Computed values

According to SG4, chalcopyrite InCuSe2 has a softest optical mode frequency at q = 0 (negative if unstable) of 50.92 cm^-1.

According to DFT-r2SCAN, AlCo2Ti in Fm-3m (at the lattice parameters of TiAg2Al) (remark: doubtful) has a softest optical mode frequency at q = 0 (negative if unstable) of 108.4 cm^-1.

According to DFT (LDA), rock-salt TaC in Fm-3m (-1.5% uniaxial strain along [111]) has a softest optical mode frequency at q = 0 (negative if unstable) of 576.5 cm^-1.

At the BEEF-vdW level, CS14 in R-3m shows a softest optical mode frequency at q = 0 (negative if unstable) of 21.39 cm^-1.

According to PET-OMat-S (machine-learned potential), AlInCdSe3Te in P1 has a softest optical mode frequency at q = 0 (negative if unstable) of 54.51 cm^-1.

According to MACE-MPA-0 (machine-learned potential), SnCoZn2 in P63/mmc has a softest optical mode frequency at q = 0 (negative if unstable) of 66.40 cm^-1.

At the PBE0 level, alpha-V2O5 (+4.5% uniaxial deformation along [010], cell otherwise fixed) (remark: doubtful: it relaxed to a cell whose proportions differ from the given one's by over 8%) shows a softest optical mode frequency at q = 0 (negative if unstable) of 64.50 cm^-1.

At the SevenNet-0 (machine-learned potential) level, PtAg5 in Cmmm (at the lattice parameters of Rh5Pt) shows a softest optical mode frequency at q = 0 (negative if unstable) of 120.6 cm^-1.

At the DFT-r2SCAN level, Zr3SiO in Cmcm shows a softest optical mode frequency at q = 0 (negative if unstable) of 127.4 cm^-1.

At the DFT-r2SCAN level, Rb2CsKAg4S4 in C2/m (+1% biaxial strain in the (100) plane) shows a softest optical mode frequency at q = 0 (negative if unstable) of 46.56 cm^-1.

According to DFT-PBEsol, LuSeCl in F-43m has a softest optical mode frequency at q = 0 (negative if unstable) of 116.6 cm^-1, a mean electronic dielectric constant ε∞ of 6.181, an absorption edge at α = 10 μm⁻¹ of 3.070 eV, a reflectance at 589 nm of 23.15 %, a n at 589 nm of 2.855 and an optical constant k at λ = 589 nm of 0.006.

At the PET-OMat-S (machine-learned potential) level, AlGa2NP2 in Imm2 shows a softest optical mode frequency at q = 0 (negative if unstable) of 94.23 cm^-1, a Tr(κL)/3 at 300 K of 26.45 W/(m K) and a mean κ_lat of the monoisotopic crystal at T = 300 K of 27.07 W/(m K).

According to PET-MAD-S 1.6 (machine-learned potential), TiNa2F6 in P-62m has a softest optical mode frequency at q = 0 (negative if unstable) of 78.22 cm^-1.

At the EAM (force field) level, Pd5Ag3 in Cmmm (+1.6% uniaxial strain along [010]) shows a softest optical mode frequency at q = 0 (negative if unstable) of 80.29 cm^-1.

According to PET-MAD-S 1.6 (machine-learned potential), Cu2AgI4 in P-42m (-1.2% (001) biaxial strain) has a softest optical mode frequency at q = 0 (negative if unstable) of 42.11 cm^-1.

At the DFT-PBEsol level, PbOsF6 in R-3 shows a softest optical mode frequency at q = 0 (negative if unstable) of 82.33 cm^-1.

At the PET-MAD-S 1.6 (machine-learned potential) level, ordered Ti2Mo0.5W0.5C2 in Pm (-0.75% (001) biaxial strain) shows a softest optical mode frequency at q = 0 (negative if unstable) of 110.0 cm^-1.

At the SevenNet-l3i5+D3(BJ) (machine-learned potential) level, BiSbOS2 in P4/nmm (biaxially strained by +3% in the (001) plane, cell otherwise fixed) shows a softest optical mode frequency at q = 0 (negative if unstable) of -128.8 cm^-1.

At the DFT-HSE06 level, LiIn2SbTe2 in I-4m2 (-0.75% biaxial strain in the (110) plane) shows a softest optical mode frequency at q = 0 (negative if unstable) of 41.15 cm^-1.

According to PET-OMAD-S (machine-learned potential), CdAg2GeTe2Se2 in C2 (+0.75% (100) biaxial strain) has a softest optical mode frequency at q = 0 (negative if unstable) of 26.66 cm^-1.

According to DFT-HSE06, SnAlMn in Pnma (-1.6% (001) biaxial strain) has a softest optical mode frequency at q = 0 (negative if unstable) of 104.2 cm^-1.

According to PET-MAD-S 1.6 (machine-learned potential), Pb2TlKBr6 in R3 has a softest optical mode frequency at q = 0 (negative if unstable) of 29.51 cm^-1.

According to rVV10, SnO in Pca21 has a softest optical mode frequency at q = 0 (negative if unstable) of 74.74 cm^-1.

At the DFT-r2SCAN level, PdLi2H6 in Fm-3m shows a softest optical mode frequency at q = 0 (negative if unstable) of 22.24 cm^-1, a mean electronic dielectric constant ε∞ of 4.243, a static refractive index n(0) averaged over directions of 2.060 and an optical birefringence (extraordinary minus ordinary) of 0.000.

According to DFT-HSE06, CuAl in P4/mmm has a softest optical mode frequency at q = 0 (negative if unstable) of 234.0 cm^-1.

At the PET-OMat-S (machine-learned potential) level, Pt2Mo in Immm shows a softest optical mode frequency at q = 0 (negative if unstable) of 99.72 cm^-1.

At the DFT-r2SCAN level, geikielite (MgTiO3) in R-3 (-4.5% uniaxial strain along [0001]) shows a softest optical mode frequency at q = 0 (negative if unstable) of 242.0 cm^-1, a Tr(κL)/3 at 300 K of 15.22 W/(m K), an in-plane (⊥ c) lattice thermal conductivity at 300 K of 15.69 W/(m K), a lattice thermal conductivity κL along c at 300 K of 14.28 W/(m K) and a mean κ_lat of the monoisotopic crystal at T = 300 K of 15.40 W/(m K). In the lab, unstrained MgTiO3 (R-3) shows a thermal conductivity of 6.7 W/(m K) (ceramic, 298 K, 1.7% porosity).

According to HSEsol+SOC, V3In in Pm-3n (at 6 GPa) has a softest optical mode frequency at q = 0 (negative if unstable) of -270.1 cm^-1.

At the HISS level, BaTiAs2 in P63/mmc (+1.2% biaxial strain in the (0001) plane) shows a softest optical mode frequency at q = 0 (negative if unstable) of 66.99 cm^-1.

At the DFT-HSE06 level, Al3NiLa4 in Pmm2 (at the lattice parameters of La4NiGa3) shows a softest optical mode frequency at q = 0 (negative if unstable) of -31.26 cm^-1.

At the HISS level, InZnAgTa in P4mm (at the lattice parameters of ZrAgZnIn) shows a softest optical mode frequency at q = 0 (negative if unstable) of 68.57 cm^-1.

At the DFT-PBEsol level, SrB2PtO6 in R-3 (at p = 2 GPa) shows a softest optical mode frequency at q = 0 (negative if unstable) of 121.9 cm^-1, a mean electronic dielectric constant ε∞ of 4.476, a static refractive index n(0) averaged over directions of 2.116 and an optical birefringence (extraordinary minus ordinary) of -0.407.